zinc indium selenide (P-42m, No. 111) (+1% biaxial strain in the (001) plane) was studied in vdW-DF3-opt1, where its strain energy per atom equals 0.658 meV per atom and its mean in-plane stress σ<sub>∥</sub> (positive = tensile) equals 0.474 GPa.
Within HSE06, zinc(II) oxide (P6<sub>3</sub>mc, No. 186) (remark: doubtful: it includes the strain energy of another functional's geometry) is found to have an E<sub>f</sub> of -1.53 eV/atom. In experiments on ZnO (zincite, P63mc), the formation enthalpy is -1.817 eV/atom (298 K).
Be1 Cd1 S4 Zn2 (I-42m, No. 121) was studied in AK13, where its orientationally averaged electronic relative permittivity ε<sub>r</sub>,∞ equals 4.772, its orientationally averaged refractive index in the long-wavelength limit equals 2.185 and its birefringence (n<sub>e</sub> − n<sub>o</sub>) equals -0.040.
macedonite (lead titanium oxide) (+1.5% biaxial strain in the (110) plane) was studied in r²SCANh, where its calculated direct gap E<sub>g</sub>,dir equals 3.875 eV.
Br2 Cl1 I1 K4 (I-4, No. 82) (+2.25% biaxial strain in the (001) plane) was studied in PBEsol (remark: without LO-TO splitting), where its highest phonon wavenumber at q = 0 (without LO–TO splitting) equals 149 1/cm.
Cl3 Li1 Zn1 (Cmc2<sub>1</sub>, No. 36) was studied in RS-DDH, where its calculated direct gap E<sub>g</sub>,dir equals 7.157 eV.
Within r2SCAN, Cd1 Se4 Te1 Zn4 (R3m, No. 160) (+0.8% biaxial strain in the (11-20) plane) is found to have a strain energy per atom of 1.078 meV per atom and a mean in-plane stress σ<sub>∥</sub> (positive = tensile) of 0.862 GPa.
Ag4 Pd4 Pt1 (I4/mmm, No. 139) (+2% uniaxial strain along [001], other dimensions held) was studied in EAM (force field), where its lowest optical-branch frequency at the BZ center (negative for an imaginary mode) equals 82.51 1/cm.